We ran r2SCAN+rVV10 on adsorbed SiH4 on bare Ir(111) (coverage 0.98 per nm², reacted: split into SiH (on Ir) and 3 × H (on Ir), 3 Si-H bonds opened) and found that its shortest bond from adsorbate Si to surface Ir is 2.28 Å and its shortest bond from adsorbate H to surface Ir is 1.60 Å.